First-principles data

| Compound | Symmetry | Functional | Result |
|---|---|---|---|
| Sr6CaZr(BO3)6 | R-3 | r2SCAN shifted to the HSE06 gap | threshold energy for direct absorption of 1 per micrometer 6.16 eV; calculated E_onset − Eg 0.07 eV; threshold energy for direct absorption of 10 per micrometer 6.26 eV; 589 nm absorption coefficient due to k-conserving transitions 0.00 per μm; photovoltaic efficiency limit of a 0.5 μm film from direct optical transitions 0.0 % |
| GaSiPS | P3m1, No. 156 | r2SCAN+rVV10 shifted to the HSE06 gap | ordinary refractive index at 589 nm 3.00; refractive index along the c axis at 589 nm 2.81 |
| Ca₃Zr₂O₇ | Cmcm, No. 63 | GW (G₀W₀@r2SCAN) | calculated minimum vertical gap between the valence and conduction bands 5.77 eV; QP weight at the VBM 0.76; Z(CBM) 0.82; calculated electronic band gap Eg with SOC included 5.76 eV; calculated direct gap Eg,dir with spin-orbit coupling included 5.76 eV |
| Rh₂PtZn₃ | P3̄m1, No. 164 | r²SCAN | L* (CIELAB colour) 79; CIE 1976 a* coordinate -1; yellowness (b*) 4; C* value in CIELAB color space 4 |
| CaPd2In2 | P21/m | r²SCAN | calcium electric field gradient (Vzz) 4.01 ×10²¹ V/m²; η of the EFG at Ca 0.22; absolute value of the nuclear quadrupole coupling constant of calcium 3.95 MHz; position of the highest-frequency peak in the calcium NQR spectrum 0.843 MHz |
| SnSiSe4 | P-42c | r2SCAN+rVV10 | ⟨q_Bader⟩(Sn) 1.28 e; ⟨q_Bader⟩(Si) 2.20 e; ⟨q_Bader⟩(Se) -0.87 e |
| La₂Au₇Al₁₂ | P3̄, No. 147 | r²SCAN | ε1 at 633 nm -2.6; imaginary part of the dielectric function at 633 nm 26 |
| Hf₆MoPd | I4/mmm, No. 139 | r²SCAN | N(EF) including spin-orbit coupling 1.13 per eV per atom |
| Sc₂Ni₄GaGe₃ | P4̄m2, No. 115 | r²SCAN | Sc 3d partial density of states at the Fermi level per eV per Sc atom 0.74; Ni 3d partial density of states at the Fermi level per eV per Ni atom 0.57; Ga 4s partial density of states at the Fermi level per eV per Ga atom 0.032; Ga 4p partial density of states at the Fermi level per eV per Ga atom 0.28; Ge 4s partial density of states at the Fermi level per eV per Ge atom 0.026; Ge 4p partial density of states at the Fermi level per eV per Ge atom 0.35 |
| FeCo₁₄Zn | Amm2, No. 38 | r²SCAN | product of resistivity and electron mean free path along the least favourable axis 11.9 ×10⁻¹⁶ Ω m²; transport spin polarization Pt 81 % |
| CaCuP₂ | Cmcm, No. 63 | r²SCAN | first-neighbor distance r(Cu–P) 2.31 Å; first-neighbor distance r(Ca–P) 2.93 Å |
| SmIrIn | P6̄2m, No. 189 | r²SCAN | small-sphere absorption in water over the 400–700 nm range 14 μm²/μm³; small-sphere absorption in water over the 700–1350 nm range 5.6 μm²/μm³ |